formula; symmetry; system; theory; remark; surface energy [J/m²]
PtPbTe (211) surface; P213, cubic; -; DFT-r2SCAN; -; 0.66
Pd6B; C2/c; (001) surface; RPBE; -; 1.01
In2ZnPbO6 (10-17) surface; R3, rhombohedral; -; DFT-r2SCAN; may be polar; 1.14
RuSe2 (101) surface; Pnnm, orthorhombic; -; DFT-r2SCAN; -; 0.88
CaScTiP3O12 (01-15) surface; R3c, rhombohedral; -; r²SCAN+U; perhaps lowered by a distortion; 1.02
Cs2AsCl5 (213) surface; I4mm, tetragonal; -; r²SCAN+rVV10; -; 0.18
TiS; P63/mmc; (10-12) surface; DFT-r2SCAN; -; 1.16
SnCa3Te4 (01-15) surface; R-3m, rhombohedral; -; DFT-r2SCAN; -; 0.35
Ti5Ge4 (031) surface; Pnma, orthorhombic; -; DFT-r2SCAN; -; 1.84
Hg4CuAg8Ge3O16 (011) surface; P1, triclinic; -; DFT-r2SCAN; -; 0.31
monoclinic Cu2GeS3 (13-1) surface; -; -; DFT-r2SCAN; may be polar; 0.47
A15 Mo3Si (111) surface; -; -; DFT-PBEsol; -; 3.22
PdNiGe (112) surface; Pnma, orthorhombic; no spin; DFT-r2SCAN; -; 1.45
ordered Mg0.5Zn0.5Se0.5S0.5 (11-20) surface; P3m1, trigonal; -; r²SCAN+rVV10; -; 0.62
BiCrO3; Pnma; (010) surface; DFT-r2SCAN; may be polar; 1.25
Cu2RhHf (114) surface; I4/mmm, tetragonal; -; r²SCAN+rVV10; -; 2.44
K3NbO8 (100) surface; I-42m, tetragonal; -; DFT-r2SCAN; may be polar; 0.55
K2(NO2)(NO3); Ima2; (411) surface; DFT-r2SCAN; -; 0.16
Ni2B; I4/mcm; (101) surface, no spin; RPBE; -; 2.00
P (11-1) surface; C2/m, monoclinic; -; r²SCAN+rVV10; -; 0.15
LiBC4N4; P-43m; (221) surface; r²SCAN+rVV10; -; 0.35
SnHf3O8 (1-11) surface; P1, triclinic; -; DFT-r2SCAN; -; 1.48
Zn4Mg8Sr (110) surface; I4/mmm, tetragonal; -; DFT-r2SCAN; -; 0.88
InLu2 (11-20) surface; P63/mmc, hexagonal; -; DFT-r2SCAN; -; 1.04